Calculations on TaNi2Ge3 [P4/mmm] with DFT (r2SCAN) yield a calculated bandgap of 0.00 eV.

Calculations on Ti2Nb3N5 [C2/m] with r²SCAN-L yield a calculated bandgap of 0.00 eV.

With r²SCAN+rVV10, we obtain for a sheet of ZrSn2S4Se2 [C2/m] (2 layers) a calculated bandgap of 0.92 eV.

With hybrid DFT (HSE06), we obtain for a (101)-oriented surface of TaMn5Al4 [P4/mmm] (11.7 Å film) a calculated bandgap of 0.00 eV.

With hybrid DFT (HSE06), we obtain for a sheet of InPbClI2 [Cmcm] (2 layers) a calculated bandgap of 2.90 eV.

With r²SCAN+D3(BJ), we obtain for an atomically thin sheet of V3Te2 [I4/mmm] (3 layers) a calculated bandgap of 0.00 eV.

Experiment gives bulk ScAl2 (C15 (Cu2Mg type), Fd-3m) a band gap of 0 eV (a metal, no gap). Calculations on a (10-10)-oriented surface of ScAl2 [P63/mmc] (9.2 Å film) with HISS yield a calculated bandgap of 0.00 eV.

Calculations on an atomically thin sheet of InGaSeTe [P3m1] (3 layers) with TASK yield a calculated bandgap of 0.88 eV.

With DFT (PBEsol), we obtain for Bi5As3Se12 [Pm] (remark: doubtful: it relaxed to a cell whose proportions differ from the given one's by over 8%) a calculated bandgap of 0.64 eV.

Calculations on the (110) surface of HfTi3C2N2 [P4mm] (8.7 Å film) with hybrid DFT (HSE06) yield a calculated bandgap of 0.00 eV.

With HSE03, we obtain for a (110)-oriented surface of MnCo5 [P4/mmm] (3.4 Å film) a calculated bandgap of 0.00 eV.

Calculations on a (110)-oriented surface of MgAg8In2 [C2/m] (8.1 Å film) with DFT (LDA) yield a calculated bandgap of 0.00 eV.

With SCAN+rVV10, we obtain for rock-salt cerium monoxide a calculated bandgap of 0.00 eV.

Calculations on magnesium carbodiimide (MgCN2) [R-3m] with evGW0@r²SCAN yield a calculated bandgap of 6.68 eV.

Calculations on a (110)-oriented film of Sc2PdCu2 (about 12 Å thick (on the ordered crystal's own axes), with Ni for the outermost Cu) with DFT (PBEsol) yield a calculated bandgap of 0.00 eV.

Calculations on a (10-11)-oriented surface of lanthanum yttriate (LaYO3) [P6/mmm] (12.1 Å film) with hybrid DFT (HSE06) yield a calculated bandgap of 3.54 eV.

Calculations on a (001)-oriented surface of Nb2Sn [I4/mmm] (4.5 Å film) with DFT (r2SCAN) yield a calculated bandgap of 0.00 eV.

Calculations on a (10-10)-oriented surface of yttrium selenide fluoride (YSeF) [P63/mmc] (10.5 Å film) with hybrid DFT (HSE06) yield a calculated bandgap of 2.94 eV.

With DFT (PBEsol), we obtain for a (100)-oriented surface of MoCo8 [I4/mmm] (14.9 Å film) a calculated bandgap of 0.00 eV.

In experiments on bulk OsP4 (r, CdP4 type, P21/c), the band gap is 0.4 eV (powder, 300 to 500 K, thermal gap, twice the resistivity activation energy, resistivity vs temperature). Calculations on a (010)-oriented surface of α-osmium tetraphosphide [P21/c] (9.3 Å film) with HISS yield a calculated bandgap of 1.23 eV.

Calculations on Ti5WRu6 [Immm] with GAM yield a calculated bandgap of 0.00 eV.

Calculations on a (100)-oriented surface of Ca3Ag2F8 [P2/m] (13.3 Å film) with DFT (LDA) (remark: doubtful: the result may owe much to the strain of another method's geometry) yield a calculated bandgap of 1.83 eV.

With DFT (r2SCAN), we obtain for a (001)-oriented surface of TiGeO4 [P21/c] (7.4 Å film) a calculated bandgap of 2.31 eV.

With TM, we obtain for the (110) surface of Sc2ZrPd [P4/mmm] (11.6 Å film) a calculated bandgap of 0.00 eV.